{"formula": "threefold-coordinated Si atom (O_3≡Si•) near the interface of SiO2 on Si(001) (model 3)", "case": "3.6 Å into the amorphous SiO2 from interface 2, total charge 0, reaction: Si-H + NH3 → Si-NH2 + H2", "xc": "HSE06 + transition-state theory with a kT/h prefactor", "remark": "one path at one site in one model; an end point may not be fully relaxed; the products have a lower arrangement; not checked against measurements", "log10 of the backward rate constant in s⁻¹, including ZPE correction, at 125 °C": -8.0, "log10 of the backward rate constant in s⁻¹, including ZPE correction, at 400 °C": 0.8}
{"formula": "the product complex of the gas-phase ligand exchange MoF5 + SiH2Cl2 → MoHF4 + SiHCl2F", "case": "doublet", "xc": "PBE0-D3(BJ)//ωB97X-D3(BJ)", "remark": "not checked against measurements", "relative enthalpy at 298 K (vs. separated reactants) [kJ/mol]": -66.7}
{"formula": "hydroxylated (-111) face of monoclinic-phase HfO2 with singly coordinated OH at 2.3 nm⁻² and bridging OH at 2.3 nm⁻²", "case": "band of the Hf-O stretch of OH bonded to two Hf (one mode per cell) at the reacting site after the step O-H* + MoOCl4 → O-MoOCl3* + HCl, A_cell = 1.3 nm²", "xc": "rev-vdW-DF2", "remark": "such values missed their lab check in r2SCAN+rVV10; other bonds also changed, which the equation doesn't show; the product may have lower forms; less sure, as it couples to atoms that were held", "wave number (harmonic) [cm⁻¹]": 520}
{"formula": "S diffusion along the Σ19 (331)[1-10] symmetric tilt grain boundary in fcc Cu", "xc": "RPBE", "remark": "the same calculation in r2SCAN missed its lab check", "energy of substitutional S relative to the lowest-energy S configuration there [eV]": 0.04, "relative energy of the substitutional S–vacancy pair on Cu sites, referenced to the most stable S state there [eV]": 0.36, "relative energy of the S interstitial or interstitialcy, referenced to the most stable S state there [eV]": 0.00}